r2SCAN meta-GGA run on Y2MoO4(SeO3)2 [P-1] finished: bulk modulus B0 = 82 GPa
r²SCAN+rVV10 run on Ta3Br7 [Cmce] finished: bulk modulus B0 = 21 GPa
r2SCAN meta-GGA run on Ta6Mo [I4/mmm] finished: bulk modulus B0 = 211 GPa
r2SCAN meta-GGA run on Sc5AgIn6 [Immm] finished: bulk modulus B0 = 71 GPa
r²SCAN+rVV10 run on Sr2YScSe4 [P2/m] finished: bulk modulus B0 = 65 GPa
r2SCAN meta-GGA run on CdP4O11 [P-1] finished: bulk modulus B0 = 29 GPa
r2SCAN meta-GGA run on Ba2GaSbO6 [Fm-3m] finished: bulk modulus B0 = 159 GPa
r2SCAN meta-GGA run on Pd3Ge [Pnma] finished: bulk modulus B0 = 153 GPa